DFT results

We ran r2SCAN on an isolated sheet of CrCl3 and found that its ionisation energy is 7.42 eV. We ran HSE06@PBE on the (11-20) surface of ZnSiN2 (R3m) (7.6 Å film) and found that its ionisation energy is 6.47 eV. We ran HSE06 on MgSc2GeO6(0 1 0) (P2_1/c) (thickness t = 8.0 Å) and found that its ionisation energy is 7.34 eV. We ran r²SCAN+D3(BJ) on a sheet of Hg3AsSe3SI (P63mc) (2 layers) (remark: doubtful) and found that its ionisation energy is 5.45 eV. When Cd2ZnTe3(0 1 0) (Imm2) (thickness t = 13.5 Å) is calculated with PBEsol, the ionisation energy is 5.16 eV. When MgGeO3(1 0 0) (C2/m) (thickness t = 6.2 Å) is calculated with revPBE, the ionisation energy is 7.63 eV. When the (010) surface of AuAlAsBr (Cc) (9.1 Å film) is calculated with r²SCAN+D4, the ionisation energy is 5.50 eV. When Ge incorporated on the Ga sublattice (Ge(Ga)) in a sheet of InGaS2 (doped with 11.1% germanium) is calculated with HSE06 (remark: doubtful), the ionisation energy is 5.20 eV. We ran PBE on ZrTiO4(0 1 0) (P2/c) (thickness t = 11.0 Å) and found that its ionisation energy is 5.57 eV. We ran rev-vdW-DF2 on an isolated sheet of PbGePBr (Pmn2_1) (layer count 1) and found that its ionisation energy is 5.40 eV. We ran LAK on the (100) surface of orthorhombic ZnSb (Pbca) (9.4 Å film) and found that its ionisation energy is 4.95 eV. We ran PBEsol on GaAlN2(1 1 0) (P4/mmm) (thickness t = 4.1 Å) and found that its ionisation energy is 4.48 eV. We ran PBE+D3(BJ) on SnGe2(1 0 0) (C2/m) (hydrogen-terminated film, 18.9 Å thick) and found that its ionisation energy is 4.32 eV. We ran HSE06 on CsAlBr4(1 0 0) (Pnma) (thickness t = 12.6 Å) and found that its ionisation energy is 7.68 eV. When zinc-blende GaN(1 1 0) (thickness t = 14.6 Å) is calculated with PBEsol, the ionisation energy is 5.82 eV. Measurements on GaN (P63mc) find an ionisation energy of 7.5 eV (p-type; sum of electron affinity and band gap). When Ga2AlAs3(11-20) (P3m1) (thickness t = 6.1 Å) is calculated with PBE, the ionisation energy is 5.14 eV.